Calculated properties

MnS4SrY (P-1) by r²SCAN -> electric field gradient Vzz at Mn 4.94 ×10²¹ V/m², manganese electric field gradient (EFG) asymmetry parameter 0.44, magnitude of CQ(Mn) 39.4 MHz, highest Mn NQR frequency 11.4 MHz
Al4CuLa2Zn3 (P-4m2) by r²SCAN -> electric field gradient Vzz at La 5.18 ×10²¹ V/m², lanthanum electric field gradient (EFG) asymmetry parameter 0.36, magnitude of CQ(La) 25.8 MHz, highest La NQR frequency 5.46 MHz, electric field gradient Vzz at Cu -2.49 ×10²¹ V/m², copper electric field gradient (EFG) asymmetry parameter 0.00
Ru3TaV2 (P4/mmm) by r²SCAN -> electric field gradient Vzz at Ta -5.09 ×10²¹ V/m², tantalum electric field gradient (EFG) asymmetry parameter 0.00, magnitude of CQ(Ta) 390 MHz, highest Ta NQR frequency 83.7 MHz, electric field gradient Vzz at V 1.57 ×10²¹ V/m², vanadium electric field gradient (EFG) asymmetry parameter 0.00
SrGaGe2 (P-3m1) by r²SCAN -> electric field gradient Vzz at Sr 1.20 ×10²¹ V/m², strontium electric field gradient (EFG) asymmetry parameter 0.00, magnitude of CQ(Sr) 8.88 MHz, highest Sr NQR frequency 1.48 MHz, electric field gradient Vzz at Ga 3.33 ×10²¹ V/m², gallium electric field gradient (EFG) asymmetry parameter 0.00
Sr2CuTaO6 (Fm-3m) by r²SCAN -> electric field gradient Vzz at Sr 0.00 ×10²¹ V/m², electric field gradient Vzz at Cu 0.026 ×10²¹ V/m², copper electric field gradient (EFG) asymmetry parameter 0.00, magnitude of CQ(Cu) 0.136 MHz, highest Cu NQR frequency 0.068 MHz, electric field gradient Vzz at Ta -0.26 ×10²¹ V/m²
CaMnOS (Cmc21) by r²SCAN -> electric field gradient Vzz at Ca -3.19 ×10²¹ V/m², calcium electric field gradient (EFG) asymmetry parameter 0.70, magnitude of CQ(Ca) 3.15 MHz, highest Ca NQR frequency 0.640 MHz, electric field gradient Vzz at Mn -6.98 ×10²¹ V/m², manganese electric field gradient (EFG) asymmetry parameter 0.51
Cl6LaSrTl (P-31c) by r2SCAN+rVV10 -> electric field gradient Vzz at Tl 3.52 ×10²¹ V/m², thallium electric field gradient (EFG) asymmetry parameter 0.00, electric field gradient Vzz at Sr 2.16 ×10²¹ V/m², strontium electric field gradient (EFG) asymmetry parameter 0.00, magnitude of CQ(Sr) 15.9 MHz, highest Sr NQR frequency 2.65 MHz
AgNi(CO3)2 (C2/c) by r2SCAN+U -> electric field gradient Vzz at C 2.81 ×10²¹ V/m², carbon electric field gradient (EFG) asymmetry parameter 0.07
Al16Ir7Nb6 (Fm-3m) by r²SCAN -> electric field gradient Vzz at Nb 7.21 ×10²¹ V/m², niobium electric field gradient (EFG) asymmetry parameter 0.00, magnitude of CQ(Nb) 55.8 MHz, highest Nb NQR frequency 9.30 MHz
In2La8Pd (Immm) by r²SCAN -> electric field gradient Vzz at Pd -9.79 ×10²¹ V/m², palladium electric field gradient (EFG) asymmetry parameter 0.48, magnitude of CQ(Pd) 156 MHz, highest Pd NQR frequency 45.0 MHz, electric field gradient Vzz at In -3.65 ×10²¹ V/m², indium electric field gradient (EFG) asymmetry parameter 0.19
Sc6Ni5Cu (Cmmm) by r²SCAN -> electric field gradient Vzz at Cu -0.22 ×10²¹ V/m², copper electric field gradient (EFG) asymmetry parameter 0.55, magnitude of CQ(Cu) 1.15 MHz, highest Cu NQR frequency 0.605 MHz
Ga6Sc5Zr (Cmmm) by r²SCAN -> electric field gradient Vzz at Zr 0.60 ×10²¹ V/m², zirconium electric field gradient (EFG) asymmetry parameter 0.58, magnitude of CQ(Zr) 2.55 MHz, highest Zr NQR frequency 0.723 MHz
Br2KLi (Cmcm) by r2SCAN+rVV10 -> electric field gradient Vzz at K 0.64 ×10²¹ V/m², potassium electric field gradient (EFG) asymmetry parameter 0.29, magnitude of CQ(K) 0.940 MHz, highest K NQR frequency 0.476 MHz, electric field gradient Vzz at Li -0.038 ×10²¹ V/m², lithium electric field gradient (EFG) asymmetry parameter 0.88
Zn2PaBr8 (C2/m) by r2SCAN+rVV10 -> electric field gradient Vzz at Zn -1.59 ×10²¹ V/m², zinc electric field gradient (EFG) asymmetry parameter 0.65, magnitude of CQ(Zn) 4.69 MHz, highest Zn NQR frequency 1.31 MHz
Al6Ga8Zn (P-3) by r²SCAN -> electric field gradient Vzz at Zn 4.78 ×10²¹ V/m², zinc electric field gradient (EFG) asymmetry parameter 0.00, magnitude of CQ(Zn) 14.1 MHz, highest Zn NQR frequency 4.23 MHz, electric field gradient Vzz at Al -1.00 ×10²¹ V/m², aluminum electric field gradient (EFG) asymmetry parameter 0.14
C24H27N3O8SZn (P1) by r2SCAN+rVV10 -> electric field gradient Vzz at Zn -3.15 ×10²¹ V/m², zinc electric field gradient (EFG) asymmetry parameter 0.52, magnitude of CQ(Zn) 9.29 MHz, highest Zn NQR frequency 2.66 MHz, electric field gradient Vzz at S 3.68 ×10²¹ V/m², sulfur electric field gradient (EFG) asymmetry parameter 0.12